hybrid DFT (HSE06) gives Ta substituting for V in VNi3Se4 (P-43m) (1 in 4) (remark: doubtful: it includes the strain energy of another functional's geometry) a substitutional energy of -0.24 eV. DFT-PBEsol predicts that a lithium-for-aluminum substitution (Li_Al) in Cu2Sb-type AlMnGe (P4/nmm) (1 of 8 replaced) has a N(E) within ~0.4 eV of EF of 0.437 states/eV per atom, a spin polarization around the Fermi energy of -18.77 %, a total spin magnetic moment of the cell of 15.08 μB and a largest local magnetic moment (spin contribution) of 1.956 μB.